Simulation summary

Compound, Symmetry, Case, Functional, Result
Co3SbTe3Se2, P21, "(100) surface, slab: large", RPBE, adsorption energy of COOH by RPBE -0.12 eV; adsorption energy of HCOO by RPBE -0.29 eV; adsorption energy of COOH less that of HCOO by RPBE 0.18 eV
(100)-oriented CoTeSe surface, "P21/c, No. 14", slab: large, RPBE, adsorption energy of COOH by RPBE -0.05 eV; adsorption energy of HCOO by RPBE -0.17 eV; adsorption energy of COOH less that of HCOO by RPBE 0.11 eV
Ni2B, I4/mcm, "(211) surface, slab: large", RPBE, adsorption energy of COOH by RPBE -0.45 eV; adsorption energy of HCOO by RPBE -0.93 eV; adsorption energy of COOH less that of HCOO by RPBE 0.48 eV
(111)-oriented Ni2P surface, "Fm-3m, No. 225", slab: large, RPBE, adsorption energy of COOH by RPBE -0.11 eV; adsorption energy of HCOO by RPBE -0.82 eV; adsorption energy of COOH less that of HCOO by RPBE 0.71 eV
Fe5Al2Ge, P4/nmm, "(001) surface, slab: large", RPBE, adsorption energy of COOH by RPBE 0.30 eV
(110)-oriented Fe11Si5 surface, "Pm-3m, No. 221", slab: large, RPBE, adsorption energy of COOH by RPBE -1.07 eV; adsorption energy of HCOO by RPBE -1.30 eV; adsorption energy of COOH less that of HCOO by RPBE 0.23 eV